Calculated properties

Crystal	Space group	System	expt.	Method	Remark	VBM depth below vacuum [eV]
RbBaBr3	Pmmn	(100) surface, 12.2 Å film	-	r²SCAN	-	5.71
monoclinic HgAg2GeS3Se	Cm	(010)-oriented surface, d_slab = 15.9 Å	-	DFT-LDA	-	6.15
tetragonal La2MgP2	P4/mbm	(101)-oriented surface, d_slab = 10.6 Å	-	r²SCAN+SOC	-	3.05
AgBSe2	-	film, in (110) orientation,, ca. 8 Å thick, in the ordered crystal's own setting, outermost Se sites occupied by Te	-	DFT-LDA	-	5.22
triclinic VNICl3	P-1	two-dimensional structure, layer number N = 1	-	r²SCAN+D3(BJ)	-	6.88
Ca2LaSbO6	P21/c	(001) surface, 16.5 Å film	-	GGA-PBEsol	doubtful: the cells may differ in a second way, such as a distortion that only some of them made, so their differences needn't come from the stated change	4.54
monoclinic InSb3Se6	P21/m	(010)-oriented surface, d_slab = 6.1 Å	-	DFT-LDA	-	4.78
orthorhombic LaCN2F	Cmcm	(100)-oriented surface, d_slab = 5.8 Å	-	GGA-PBEsol	-	4.86
MnKF3	-	film, in (100) orientation,, approximately 9 Å thick	-	r²SCAN	not the ground state	4.37
monoclinic Bi2Ba2O2Te3	C2/m	(010)-oriented surface, d_slab = 4.3 Å	-	HSE	-	5.19
rhombohedral ZnGeN2	R3m	(11-20)-oriented surface, d_slab = 8.0 Å	-	DFT-LDA	-	5.75
rhombohedral Al2B3P4As	R3m	(11-20)-oriented surface, d_slab = 3.5 Å	-	r²SCAN+D4	-	5.53
monoclinic ordered In0.5GaAl0.5O3	C2/c	(100)-oriented surface, d_slab = 9.3 Å	-	r²SCAN+rVV10	-	7.46
orthorhombic In3N2P	Imm2	(100)-oriented surface, d_slab = 7.4 Å	-	GGA-PBEsol	-	5.19
hexagonal BiAgCa	P63mc	(10-10)-oriented surface, d_slab = 8.3 Å	-	HSEsol	-	4.39
Hf2Pt2S3Se5	-	neutral Se vacancy (site 3 of 3) in a sheet, 36-atom cell	-	HISS	doubtful	6.21
tetragonal ZnCu2Sr2O2Se2	I4/mmm	(100)-oriented surface, d_slab = 6.0 Å	-	r²SCAN	-	3.45
rhombohedral LuYO3	R-3	(10-11)-oriented surface, d_slab = 9.3 Å	-	HSEsol	-	5.71
monoclinic ordered Mg0.4Cd0.4Hg0.2S	Cm	(010)-oriented surface, d_slab = 8.2 Å	-	HSE	-	6.76
monoclinic GeSi5	P2/c	(001)-oriented surface, H-capped slab of thickness 12.3 Å	-	mTASK	doubtful: the cells may differ in a second way, such as a distortion that only some of them made, so their differences needn't come from the stated change	5.16
LiCaBi	Pnma	(100) surface, 11.5 Å film	-	HSEsol	doubtful: the cell's symmetry or starting geometry may have kept it from a lower structure	3.71
orthorhombic ordered In0.5Al0.5N	Pna21	(010)-oriented surface, d_slab = 10.0 Å	-	TASK	-	5.50
CdTe	P42/mnm	(101) surface, 11.9 Å film	CdTe (F-43m): ionisation energy 5.8 eV	GGA-PBEsol	-	5.39
orthorhombic SrS3	Aea2	(100)-oriented surface, d_slab = 16.9 Å	-	MS-B86bl	doubtful: this method may have relaxed the cell to another structure than the given one	4.78